Computed values

Formula; Space group; System; Theory; Remark; Result
CdZnSe2; No. 156; under uniaxial strain of -1% in the [1-100] direction; DFT-PBEsol; -; cell volume per atom 25.1 A^3/atom
In5Ga3P3Sb5; No. 6; -; PET-OMAD-S (machine-learned potential); without LO-TO splitting; ω_max(Γ) 310 cm⁻¹
Fe3Si; No. 221; -; SevenNet-l3i5 (machine-learned potential); without LO-TO splitting; ω_max(Γ) 330 cm⁻¹
YGa2InN4; No. 10; -; DFT (r2SCAN); -; "modulus of rigidity (Hill average) 76.45 GPa; Hill-averaged Young's modulus 201.9 GPa; νH 0.321; speed of sound (longitudinal, polycrystalline) 6.345 km s⁻¹; isotropic aggregate VS 3.260 km s⁻¹"